Computed values

## Ba5AgZn4 (P4/mmm), (110) surface, 5.7 Å film
HSE results
work function: 2.37 eV

## Ti3Bi (I4/mcm), (101)-oriented surface, t_film = 11.8 Å
DFT-LDA results
work function: 3.82 eV

## RuIr3 (I4/mmm)
TM results
density of electronic states g(E) within roughly 0.4 eV on either side of the Fermi level: 0.897 states/eV per atom

## Ir3Cu (P4/mmm), neutral Cu_Ir defect (next to 12 Ir), 32-site supercell
HSE results
density of electronic states g(E) within roughly 0.4 eV on either side of the Fermi level: 0.628 states/eV per atom

## Y2IrIn (P4/mmm), (110) surface, 12.1 Å film
GGA-PBEsol results
work function: 3.54 eV

## Cs2PbCl6 (P-3m1)
r²SCAN+D3(BJ) results
m_e*: 0.79 m_0

## KN3 (R-3m), (11-20)-oriented surface, t_film = 8.3 Å
HSE results
average distance from each atom to its closest neighbor: 1.575 Å
height difference between the highest and lowest nuclei in the film: 6.206 Å
shortest interatomic distance d_min: 1.173 Å

## MnRhTe (F-43m), (110)-oriented surface, t_film = 6.4 Å
r²SCAN results
calculated electronic band gap: 0.00 eV

## LiHTe (Pmc2_1), (110)-oriented surface, t_film = 7.4 Å
PBEsol+D3(BJ) results
CBM depth below vacuum: 2.48 eV

## Zr2TaVGe2 (Immm)
DFT-LDA results
calculated electronic band gap: 0.00 eV

## Ga6N2P3As (P3m1), neutral V_N defect (site 1 of 2), 36-site supercell
HSEsol results
remark: doubtful
M_tot per cell: 1 μ_B

## Mg2ZnHgSe2Te2 (Amm2)
DFT-LDA results
remark: doubtful: it includes the strain energy of another functional's geometry
enthalpy of mixing ΔH_mix from the Amm2 end members Zn3HgSe2Te2 and Mg3HgSe2Te2: 11.91 meV atom⁻¹

## Au8SiGeO8 (P-4)
r²SCAN results
mass per unit volume: 10.88 g/cm^3
average bond length from Si to its 4 closest atoms: 1.647 Å
average bond length from Ge to its 4 closest atoms: 1.780 Å

## Co7Pd (P-6m2), neutral V_Co defect (site 2 of 3), 24-site supercell
GGA-PBEsol results
density of electronic states g(E) within roughly 0.4 eV on either side of the Fermi level: 0.977 states/eV per atom
spin polarization P close to the Fermi level: -58.30 %
M_tot per cell: 33.99 μ_B
largest local magnetic moment (spin contribution): 1.787 μ_B

## beta-Co2As2O7 (C2/m)
r²SCAN results
magnetic moment per atom: 0.55 μB per atom

## HfNb2WN4 (P-6m2)
r²SCAN results
lattice parameter a: 2.975 Å
c: 11.20 Å